DFT results

With PBE, we obtain for Li3ScCu3Al2 in P3m1 a volumetric mass density of 3.84 g/cm³, an E_hull (compound itself excluded from the hull) of 17 meV atom⁻¹, an E_coh per atom of 3.19 eV/atom and a DOS at the Fermi level of 0.25 per eV per atom.